Simulation summary

compound & symmetry & system & method & remark & result \\
\hline
Ta–O bond cleavage in TaO(OH)2-OTaO(OH)2 (a cluster model of Ta2O5) by OH⁻ in aqueous solution & - & 2 further explicit waters, etchant at 1 mol/L, hydrolysis & PBE0-D3(BJ)/SMD//B3LYP-D4 & this method missed its lab check; the change with temperature is unreliable; rough, as its top isn't a saddle; the metal has fewer neighbors than in many solids, so may react far more easily than its film; the metal may hold too few waters; ωB97M-V's barriers on metals are below measured ones; forms with a further bridge, which can be much lower, were left out & log10 of the Eyring rate constant per bond (s⁻¹) at 80 °C and 1 M etchant 6.4 \\
C2H4/NiAl(100) (Al-terminated) & - & - & detailed balance with unit sticking on r2SCAN+rVV10//rev-vdW-DF2 & the same calculation in rev-vdW-DF2 missed its lab check on binding energies & log10(k_des/s⁻¹) at 200 °C -3.6; log10(k_des/s⁻¹) at 300 °C -0.2; log10(k_des/s⁻¹) at 400 °C 2.2 \\
amorphous InGaZnO4 with a surface OH density of 6.9 nm⁻² & - & band of the rock of CH3 bonded to C (mixed with the skeletal bend at Al bonded to C and three O; the 4th highest in wavenumber of 4 such; one mode per cell) at the reacting site before the step O-AlMe(OiPr)* + H2O → O-Al(OH)(OiPr)* + CH4 (earlier: AlMe2(OiPr) monomer binds at O-H and loses Me as CH4), 1.2 nm² cell & PBEsol & not checked against measurements; one small patch, and a learned potential made the glass & infrared intensity per cell for polarization perpendicular to the surface 2.7 km/mol \\
molybdenum & Im-3m, no. 229 & titanium atoms randomly occupying molybdenum lattice sites, 25.0 per 100 lattice sites, atoms at rest, averaged over directions & LDA + Kubo-Greenwood on PBEsol geometries & - & residual (zero-temperature) resistivity 20.1 uOhm cm; specific residual resistivity of the defects ρ0/c 0.80 μΩ cm per % of sites \\